formula; symmetry; case; method; energy difference ΔE with respect to the unstrained lattice [meV per atom]; mean in-plane stress (negative in compression) [GPa]
Pt4SiGe3; No. 6; (100) plane strained biaxially by +2%, remaining dimensions unchanged; MACE-MPA-0 (machine-learned potential); 11.60; 5.286